DFT results

Y₄ZrN₅ (#71)
functional: DFT (r2SCAN)
Wulff shape elongation: 1.01
flatness of the Wulff construction: 1.018
weighted surface energy of the Wulff shape: 1.20 J m⁻²
formation energy at a particle size of 5 nm: -1.805 eV atom⁻¹
sphericity of the equilibrium crystal shape: 0.81

Li₂TeCl₆ (#162)
functional: r2SCAN+rVV10
Wulff shape elongation: 1
flatness of the Wulff construction: 2.28
proportion of the equilibrium particle surface occupied by the dominant facet type: 41 %
weighted surface energy of the Wulff shape: 0.17 J m⁻²
formation energy at a particle size of 5 nm: -1.347 eV atom⁻¹
sphericity of the equilibrium crystal shape: 0.85

Sc₃Sb₂Se (#71)
functional: r2SCAN+rVV10
Wulff shape elongation: 1.01
flatness of the Wulff construction: 1.006
weighted surface energy of the Wulff shape: 0.69 J m⁻²
formation energy at a particle size of 5 nm: -1.216 eV atom⁻¹
sphericity of the equilibrium crystal shape: 0.81

Fe₂Ni₃ (#12)
functional: r2SCAN+rVV10
Wulff shape elongation: 1.02
flatness of the Wulff construction: 1.005
weighted surface energy of the Wulff shape: 2.66 J m⁻²
formation energy at a particle size of 5 nm: 0.158 eV atom⁻¹
sphericity of the equilibrium crystal shape: 0.95

Ca₂V₃O₈ (#12)
functional: DFT (r2SCAN)
Wulff shape elongation: 1.35
flatness of the Wulff construction: 1.03
proportion of the equilibrium particle surface occupied by the dominant facet type: 42 %
weighted surface energy of the Wulff shape: 0.73 J m⁻²
formation energy at a particle size of 5 nm: -2.853 eV atom⁻¹
sphericity of the equilibrium crystal shape: 0.90

Ba2In2Sb3 (C2/m)
functional: DFT (r2SCAN)
Wulff shape elongation: 1.02
flatness of the Wulff construction: 1.136
proportion of the equilibrium particle surface occupied by the dominant facet type: 16 %
weighted surface energy of the Wulff shape: 0.38 J m⁻²
formation energy at a particle size of 5 nm: -0.705 eV atom⁻¹
sphericity of the equilibrium crystal shape: 0.93

ScNi₃Ga₂ (#194)
functional: DFT (r2SCAN)
Wulff shape elongation: 1
flatness of the Wulff construction: 1.1
proportion of the equilibrium particle surface occupied by the dominant facet type: 40 %
weighted surface energy of the Wulff shape: 1.752 J m⁻²
formation energy at a particle size of 5 nm: -0.372 eV atom⁻¹
sphericity of the equilibrium crystal shape: 0.96

ScMoGe (Pnma)
functional: DFT (r2SCAN)
Wulff shape elongation: 1.02
flatness of the Wulff construction: 1.14
proportion of the equilibrium particle surface occupied by the dominant facet type: 27 %
weighted surface energy of the Wulff shape: 1.90 J m⁻²
formation energy at a particle size of 5 nm: -0.347 eV atom⁻¹
sphericity of the equilibrium crystal shape: 0.94

K2NiF4-type strontium orthotitanate
functional: DFT (r2SCAN)
Wulff shape elongation: 1
flatness of the Wulff construction: 1.25
proportion of the equilibrium particle surface occupied by the dominant facet type: 38 %
weighted surface energy of the Wulff shape: 0.96 J m⁻²
formation energy at a particle size of 5 nm: -3.235 eV atom⁻¹
sphericity of the equilibrium crystal shape: 0.88

PrIrCl (#166)
functional: r2SCAN+D4
Wulff shape elongation: 1
proportion of the equilibrium particle surface occupied by the dominant facet type: 83 %

Th₂Pd (#140)
functional: r2SCAN+rVV10
Wulff shape elongation: 1
flatness of the Wulff construction: 1.01
weighted surface energy of the Wulff shape: 1.51 J m⁻²
formation energy at a particle size of 5 nm: -0.200 eV atom⁻¹
sphericity of the equilibrium crystal shape: 0.97
proportion of the equilibrium crystal habit covered by {001} faces: 4.5 %

SrAc₅Te₈ (#82)
functional: r2SCAN+rVV10
Wulff shape elongation: 1
flatness of the Wulff construction: 1.02
weighted surface energy of the Wulff shape: 0.67 J m⁻²
formation energy at a particle size of 5 nm: -1.744 eV atom⁻¹
sphericity of the equilibrium crystal shape: 0.97
proportion of the equilibrium crystal habit covered by {001} faces: 3.1 %

Cu₃AlSe₄ (#121)
functional: r2SCAN+rVV10
remark: with most of the surface rearranged
Wulff shape elongation: 1.044
flatness of the Wulff construction: 1
proportion of the equilibrium particle surface occupied by the dominant facet type: 36 %
weighted surface energy of the Wulff shape: 0.64 J m⁻²
formation energy at a particle size of 5 nm: -0.357 eV atom⁻¹
sphericity of the equilibrium crystal shape: 0.95

Ca₃Mg₇Pd₄ (#12)
functional: r2SCAN+rVV10
Wulff shape elongation: 1.03
flatness of the Wulff construction: 1.03
proportion of the equilibrium particle surface occupied by the dominant facet type: 14 %
weighted surface energy of the Wulff shape: 0.973 J m⁻²
formation energy at a particle size of 5 nm: -0.298 eV atom⁻¹
sphericity of the equilibrium crystal shape: 0.96

Hf₅TaN₆ (#12)
functional: DFT (r2SCAN)
Wulff shape elongation: 1.01
flatness of the Wulff construction: 1
weighted surface energy of the Wulff shape: 1.567 J m⁻²
formation energy at a particle size of 5 nm: -1.571 eV atom⁻¹

Ba₂LuO₄ (#139)
functional: DFT (r2SCAN)
Wulff shape elongation: 1
flatness of the Wulff construction: 1.45
weighted surface energy of the Wulff shape: 0.636 J m⁻²
formation energy at a particle size of 5 nm: -2.890 eV atom⁻¹